compound, symmetry, case, functional, remark, electron effective mass m* [m0], expt.
tetragonal Cs2HAuI6, I4/mmm, -, GGA-PBEsol, -, 0.55, -
triclinic Mo2O2ICl7, P1, under 0.5 GPa pressure, DFT-LDA, -, 1.32, -
monoclinic C12H6N2O2S2, P2_1/c, -, r²SCAN+D3(BJ), doubtful, 3.06, -
LaGaSe2, Cm, -, GGA-PBEsol, -, 0.48, -
orthorhombic SnAsSe, Pnna, in the GeAsSe lattice, r²SCAN+rVV10, doubtful, 0.33, -
rock-salt CaO, Fm-3m, "-3.6% biaxial strain in the (110) plane, other dimensions held", HSE12, -, 0.52, "unstrained CaO (phase not stated): electron mass 0.68 m_e (700 to 800 K, polaron, Hall mobility)"
Li2FeAlO4, Pmn21, -, GGA-PBEsol, doubtful, 8.45, -
orthorhombic HCl, Pnma, -, rev-vdW-DF2, -, 0.47, -
Ag2ZnSiTe4, I-4, -, GGA-PBEsol, -, 0.07, -
KSrSiO3F, P-6m2, -, DFT-LDA, -, 0.56, -
triclinic C10H8N2O2Te, P-1, -, rVV10, doubtful, 3.56, -
rhombohedral CdAl4Sb4Se, R3m, -1.2% axial strain in the [11-20] direction, GGA-PBEsol, -, 0.10, -
weberite-type La3NbO7, Pnma, -, HSE06 hybrid DFT, doubtful, 1.62, -
rhombohedral KRhSe2, R-3m, -2% axial strain in the [0001] direction, MVS, -, 0.38, -
triclinic C6H8O4, P1, under 4 GPa pressure, rVV10, doubtful, 2.41, -
triclinic C3H6N8, P-1, under 1.5 GPa pressure, HSEsol, doubtful, 3.84, -
MgCu2F12, P-4m2, -, r²SCAN+rVV10, doubtful, 0.75, -
chalcopyrite-type CuPN2, -, (100) in-plane biaxial strain of +0.8%, GGA-PBEsol, -, 0.42, -
monoclinic Cs2BaSn2Te4, C2/m, -, r2SCAN meta-GGA, -, 0.28, -
monoclinic C3H9BrSn, P2_1/m, -, vdW-DF-cx, doubtful, 0.98, -
monoclinic InGeS3, C2/m, -, mBJ, -, 0.38, -
Ba5N2SeS, Cm, on the lattice of Sr5N2SeS, HSE06 hybrid DFT, -, 0.54, -
orthorhombic FeSi2, Cmce, -, GGA-PBEsol, -, 5.35, -
triclinic C22H12S4, P-1, -, r²SCAN+rVV10, doubtful: the cell isn't fully relaxed, 3.28, -
cubic CH4, I-43m, under 1.5 GPa pressure, r2SCAN meta-GGA, -, 0.62, -
rhombohedral KTlCa2Br6, R3, -, SCAN, -, 0.77, -
hexagonal Lu3CuSnSe7, P6_3, -, r2SCAN meta-GGA, -, 0.39, -
tetragonal K2CaH4, I4/mmm, -, TPSS, -, 0.93, -
zinc-blende BeSe, F-43m, -2% biaxial strain in the (111) plane, TASK, -, 0.33, -
monoclinic RuO4, C2/c, "(001) biaxial strain, ε_∥ = +2%, ε_⊥ = 0", BEEF-vdW, -, 3.03, -
2H-MoTe2, -, "(11-20) biaxial strain, ε_∥ = +1.5%, ε_⊥ = 0", DFT-LDA, doubtful, 0.47, -
rhombohedral Ca6MoWO12, R-3, "uniaxial strain ∥ [11-20]: +3%, transverse dimensions constant", GGA-PBEsol, doubtful, 2.23, -